Simulation summary

- Mn3Fe3Co intermetallic [R3m], (11-20) face, film thickness 3.6 Å: DFT-r2SCAN (remark: not the ground state) surface energy 1.98 J/m²
- CaLa4Ag5 [P4/mmm], (110) surface, 5.2 Å film: BLYP (remark: doubtful: it includes the strain energy of another functional's geometry) surface energy 0.66 J/m²